Measurements on MgCl2 (R-3m) find a band gap of 9.2 eV. With r²SCAN, we obtain for magnesium chloride (space group I-42d) (remark: doubtful: it relaxed to a cell whose proportions differ from the given one's by over 8%) a theoretical lowest direct bandgap of 6.060 eV.